Simulation summary

Calculations on aluminum-site zinc in cubic AlNiIrZr in #216 (1 in 8) with DFT (r2SCAN) yield a substitution energy of 0.8 eV.
With SOGGA, we obtain for monoclinic Pb2Sn2Au2Sr3 in #8 a formation energy of -0.6 eV/atom.
Calculations on a (110) slab of orthorhombic NiPt2Co in #25 (8.6 Å film) with r2SCAN+rVV10 yield a density of states within about 0.2 eV of the Fermi level of 0.878 states/eV per atom, a spin polarisation near the Fermi level of -61.92 % and a largest spin moment on one atom of 2.223 μB.
With PET-MAD-S 1.6 (machine-learned potential), we obtain for tetragonal Cu4PbCa3As4F4 in #107 a shear modulus (Hill average) of 23.17 GPa, a Young's modulus (Hill average) of 61.58 GPa, a highest zone-centre vibration of the computed cell of 384.9 cm⁻¹, a Poisson's ratio (Hill average) of 0.329, a longitudinal speed of sound in a polycrystal of 3.948 km/s and a transverse speed of sound in a polycrystal of 1.994 km/s.
Calculations on a (11-20) slab of rhombohedral Ca4Se3 in #166 (10.3 Å film) with DFT (r2SCAN) (remark: doubtful) yield a density of states within about 0.2 eV of the Fermi level of 0.284 states/eV per atom.
With HISS, we obtain for tetragonal CdAs2 (cadmium diarsenide) in #92 a theoretical smallest direct gap of 1.782 eV.
With hybrid DFT (HSE06), we obtain for oxygen-site nitrogen (site 6 of 7) in triclinic TaLa3O7 in #2 (1 in 28) (remark: doubtful: two programs disagree under PBEsol) a largest spin moment on one atom of 0.727 μB.
With WC, we obtain for silicon-site arsenic (site 2 of 4) in orthorhombic Mo3Ti4HfSi8 in #25 (1 in 16) (remark: doubtful: it includes the strain energy of another functional's geometry) a substitution energy of 0.4 eV.